{"compound": "Ag1 C2 K2 O6", "space_group": "C2/m, monoclinic", "method": "r2SCAN", "bulk modulus [GPa]": 32}
{"compound": "KAuC2 (potassium gold carbide)", "space_group": "P4/mmm, tetragonal", "method": "r2SCAN", "bulk modulus [GPa]": 40}